Computed values

crystal, space group, functional, result
hexagonal B4Co11Y3, No. 191, r2SCAN, field gradient Vzz (B) -0.25 ×10²¹ V/m²; field gradient's asymmetry (B) 0.00; quadrupole coupling size (B) 0.245 MHz; highest NQR line (B) 0.122 MHz
La2Ag7Al3, P2/m, r2SCAN, field gradient Vzz (La) 5.57 ×10²¹ V/m²; field gradient's asymmetry (La) 0.29; quadrupole coupling size (La) 27.7 MHz; highest NQR line (La) 5.89 MHz
Ba2Mg6Ga3, P-62m, r2SCAN, field gradient Vzz (Ba) -1.30 ×10²¹ V/m²; field gradient's asymmetry (Ba) 0.00; quadrupole coupling size (Ba) 7.40 MHz; highest NQR line (Ba) 3.70 MHz; field gradient Vzz (Ga) -2.60 ×10²¹ V/m²; field gradient's asymmetry (Ga) 0.13
triclinic C17H14NOP, No. 2, r2SCAN+rVV10, field gradient Vzz (N) -3.76 ×10²¹ V/m²; field gradient's asymmetry (N) 0.92; quadrupole coupling size (N) 1.86 MHz; highest NQR line (N) 1.82 MHz
monoclinic Ag6In2Mg3, No. 12, r2SCAN, field gradient Vzz (In) -8.68 ×10²¹ V/m²; field gradient's asymmetry (In) 0.07; quadrupole coupling size (In) 162 MHz; highest NQR line (In) 27.0 MHz
BaZnGa, P-1, r2SCAN, field gradient Vzz (Ba) 5.04 ×10²¹ V/m²; field gradient's asymmetry (Ba) 0.65; quadrupole coupling size (Ba) 28.8 MHz; highest NQR line (Ba) 15.4 MHz; field gradient Vzz (Zn) -6.73 ×10²¹ V/m²; field gradient's asymmetry (Zn) 0.61
tetragonal Ni2Se4W, No. 121, r2SCAN+rVV10, field gradient Vzz (Ni) -5.10 ×10²¹ V/m²; field gradient's asymmetry (Ni) 0.14; quadrupole coupling size (Ni) 20.0 MHz; highest NQR line (Ni) 10.0 MHz; field gradient Vzz (W) 17.5 ×10²¹ V/m²; field gradient's asymmetry (W) 0.00
cubic Li3S4TiTl, No. 215, r2SCAN+rVV10, field gradient Vzz (S) -0.10 ×10²¹ V/m²; field gradient's asymmetry (S) 0.00; quadrupole coupling size (S) 0.167 MHz; highest NQR line (S) 0.084 MHz
tetragonal Al2CrCuIr2Zr2, No. 115, r2SCAN, field gradient Vzz (Al) -0.72 ×10²¹ V/m²; field gradient's asymmetry (Al) 0.01; quadrupole coupling size (Al) 2.55 MHz; highest NQR line (Al) 0.764 MHz
monoclinic CdI4Mn, No. 12, r2SCAN+U+rVV10, field gradient Vzz (Cd) -0.44 ×10²¹ V/m²; field gradient's asymmetry (Cd) 0.94; field gradient Vzz (Mn) 0.177 ×10²¹ V/m²; field gradient's asymmetry (Mn) 0.33; quadrupole coupling size (Mn) 1.41 MHz; highest NQR line (Mn) 0.415 MHz
tetragonal Cu9Ga2Ge, No. 123, r2SCAN, field gradient Vzz (Ga) -0.04 ×10²¹ V/m²; field gradient Vzz (Ge) 0.82 ×10²¹ V/m²; field gradient's asymmetry (Ge) 0.00; quadrupole coupling size (Ge) 3.87 MHz; highest NQR line (Ge) 0.646 MHz
tetragonal LaMoO4, No. 125, r2SCAN+U, field gradient Vzz (La) 6.86 ×10²¹ V/m²; field gradient's asymmetry (La) 0.01; quadrupole coupling size (La) 34.2 MHz; highest NQR line (La) 7.32 MHz; field gradient Vzz (Mo) 2.52 ×10²¹ V/m²; field gradient's asymmetry (Mo) 0.01